Si: the Si(001) surface with 1 B, 1 Ge and 1 Si added, structure 22fe9d / PBEsol / energy relative to the starting structure 0.88 eV